Calculated properties

alpha-quartz silica, Fe_i, total spin moment of 3 μB in the +1 charge state and 4 μB in the 0 charge state, with a metastable structure in the 0 charge state
functional: DD-r2SCAN
remark: such values missed their lab check
ΔE_rel at q = +1, initial geometry q = 0: 2.95 eV
S (q = +1, from the q = 0 geometry): 73
effective phonon energy ħΩ in charge state +1, along the +1/0 configuration coordinate: 37 meV
effective phonon energy ħΩ in charge state 0, along the +1/0 configuration coordinate: 30 meV
emission FWHM at 0 K for hole capture in charge state 0: 0.67 eV

beta-silicon nitride, As_N, at the N site with 3 Si neighbors (average distance 1.74 Å), spin moment 0 μB in the 0 charge state and 1 μB in the -1 charge state
functional: r2SCAN
remark: one charge is never the lowest (negative U); such values missed their lab check
ΔE_rel at q = 0, initial geometry q = -1: 1.86 eV
S (q = 0, from the q = -1 geometry): 39
effective phonon energy ħΩ in charge state 0, along the 0/-1 configuration coordinate: 45 meV
effective phonon energy ħΩ in charge state -1, along the 0/-1 configuration coordinate: 45 meV
emission FWHM at 0 K for hole capture in charge state -1: 0.73 eV